Computed values

According to mBEEF, S substituting for N in Fe7GaN2 (Fm-3m) (1 in 8) has a D(E) averaged from about 0.4 eV below to about 0.4 eV above E_F of 0.668 states/eV per atom, a spin polarization near the Fermi level of -53.04 %, a total spin moment m_s of the cell of 63.48 μB and a maximum spin magnetic moment on a single atom of 3.000 μB.
According to DFT (PBEsol), the neutral C vacancy in AuCZr₂ (P6₃/mmc) (32-atom cell) has a D(E) averaged from about 0.4 eV below to about 0.4 eV above E_F of 0.710 states/eV per atom.
At the HISS level, a Zr-on-Hf substitution (next to 6 Au and 4 Rh) in Au₃Hf₂Rh (P4mm) (1 in 8) shows a D(E) averaged from about 0.4 eV below to about 0.4 eV above E_F of 0.311 states/eV per atom.
At the r2SCAN meta-GGA level, BaNiIrAs2 (F222) shows a D(E) averaged from about 0.4 eV below to about 0.4 eV above E_F of 0.720 states/eV per atom.
According to r2SCAN meta-GGA, S₂TaTe₂Zr (P3m1) has a D(E) averaged from about 0.4 eV below to about 0.4 eV above E_F of 0.450 states/eV per atom.
At the r2SCAN+SOC level, a neutral La-on-Y antisite (site 1 of 2) in LaPd₁₂Y₃ (P4/mmm) (32-atom cell) shows a D(E) averaged from about 0.4 eV below to about 0.4 eV above E_F of 0.383 states/eV per atom.
According to HSE06 hybrid DFT, AgAuMg₂ (P4/mmm) has a D(E) averaged from about 0.4 eV below to about 0.4 eV above E_F of 0.247 states/eV per atom.
At the HISS level, the neutral As vacancy (site 2 of 5) in As₅GaIn₆N₂ (R3m) (42-atom cell) shows a D(E) averaged from about 0.4 eV below to about 0.4 eV above E_F of 0.072 states/eV per atom.
According to r2SCAN meta-GGA, a neutral N-on-C antisite in C₂N₅Zr₇ (P-1) (28-atom cell) has a D(E) averaged from about 0.4 eV below to about 0.4 eV above E_F of 0.293 states/eV per atom.
At the DFT (PBEsol) level, a neutral Ga-on-vanadium antisite (site 2 of 2) in GaNV₃ (Cmcm) (30-atom cell) shows a D(E) averaged from about 0.4 eV below to about 0.4 eV above E_F of 0.725 states/eV per atom.
According to OFR2, a S-on-P substitution in O₅PW (C2/c) (1 in 4) has a D(E) averaged from about 0.4 eV below to about 0.4 eV above E_F of 0.421 states/eV per atom.
At the HSE06 hybrid DFT level, the neutral Ga vacancy in BaGa₂Pt₂ (I4/mmm) (25-atom cell) shows a D(E) averaged from about 0.4 eV below to about 0.4 eV above E_F of 0.421 states/eV per atom.
According to DFT (PBEsol), NSc₂TiZn (P4/mmm) has a D(E) averaged from about 0.4 eV below to about 0.4 eV above E_F of 0.593 states/eV per atom.
According to HSE06 hybrid DFT, W substituting for Ti in Ti6Co7Al16 (Fm-3m) (1 in 6) has a D(E) averaged from about 0.4 eV below to about 0.4 eV above E_F of 0.361 states/eV per atom.
According to HSEsol, a Ti-on-Y substitution (12-fold site) in Pt₅Si₂Y₂ (P4/mmm) (1 in 8) has a D(E) averaged from about 0.4 eV below to about 0.4 eV above E_F of 0.324 states/eV per atom.
At the LDA (VWN) level, cubic NSc shows a D(E) averaged from about 0.4 eV below to about 0.4 eV above E_F of 0.044 states/eV per atom.